First-principles data

At the PBEsol (partly with r2SCAN force constants) + T-matrix level, Sr on Si's site in 3C-SiC (F-43m) (charge +2, 2 unpaired electrons) (remark: not checked against measurements; the defect's scattering is probably a little low; a weak resonance can come from the cell's size; leaves out scattering by the defect's spin or reorientation; from a small supercell, whose images affect the defect strongly) shows a phonon frequency at the scattering resonance of 1.8 THz.